a free-standing (100) film of 8 cation layers cut from tetragonal (P42/nmc) Hf0.5Zr0.5O2, indexed on a 3.6 × 3.6 × 5.2 Å cell, Hf and Zr in alternate planes, with 1 HCl taken up on each face per 37 Å² cell
functional: r2SCAN on r2SCAN+rVV10 geometries
remark: not checked against measurements
specific surface energy (mean of both faces, relative to the crystal and free HCl at 0 K): 0.51 J/m²
formation energy relative to monoclinic P21/c bulk and gas-phase HCl at 0 K: 262.5 meV per cation
E(parent bulk) − E(monoclinic P21/c bulk): 113.7 meV per cation

antipolar Pbca ZrO$_{2}$ (210) slab in vacuum (12 cation layers), indexed on a 10.1 × 5.3 × 5.1 Å cell, bare
functional: LDA on r2SCAN+rVV10 geometries
remark: not checked against measurements
specific surface energy (mean of both faces): 1.70 J/m²
relative energy with the bulk monoclinic (P21/c) phase set to zero: 354.4 meV per cation
E(parent bulk) − E(monoclinic P21/c bulk): 26.4 meV per cation
absolute value of the vacuum-level discontinuity across the film: 0.00 eV